{"formula": "tetragonal LaHfTiIr2 intermetallic", "sg": "I-4m2", "xc": "r2SCAN meta-GGA", "ρλ along the worst axis [×10⁻¹⁶ Ω m²]": 19.4}
{"formula": "hexagonal sodium gold telluride NaAuTe", "sg": "P63/mmc", "xc": "r2SCAN+rVV10", "N(EF) [per eV per atom]": 0.029}
{"formula": "triclinic C20H13N3OS", "sg": "P-1", "xc": "r2SCAN+rVV10", "electron DOS effective mass [m_e]": 8.6, "conduction-band effective DOS at 300 K [per cm³]": 6.3e+20, "spacing of the two lowest CBs [eV]": 0.00, "effective mass of holes [m_e]": 4.5, "valence band DOS mass [m_e]": 7.9, "effective density of states in the valence band at 300 K [per cm³]": 5.6e+20}
{"formula": "cubic HfNbV4 intermetallic", "sg": "F-43m", "xc": "r2SCAN meta-GGA", "Re(ε) at 633 nm": 3.2, "imaginary dielectric function ε2(633 nm)": 39}
{"formula": "monoclinic AmS2Cl2", "sg": "C2/m", "xc": "r2SCAN+rVV10", "magnetization M [Bohr magnetons per atom]": 0.00}
{"formula": "orthorhombic Cs2CdCl3F", "sg": "Immm", "xc": "r2SCAN+rVV10 shifted to the HSE06 gap", "RI (long-wavelength limit)": 1.67, "electronic part of the relative permittivity (εel)": 2.80, "RI at 589 nm": 1.70, "Δn (long-wavelength limit)": 0.046, "optical birefringence at 589 nm": 0.050, "Abbe number (νd)": 45}
{"formula": "trigonal PbCm2Br2", "sg": "P-3m1", "xc": "HSE06 hybrid DFT", "calculated bandgap [eV]": 0.36}
{"formula": "monoclinic Ba6Au2HI3", "sg": "C2/m", "xc": "r2SCAN+rVV10", "Bader volume averaged over Ba sites [Å^3]": 32.5, "Bader volume averaged over Au sites [Å^3]": 47.2, "Bader volume averaged over H sites [Å^3]": 19.3, "Bader volume averaged over I sites [Å^3]": 52.2}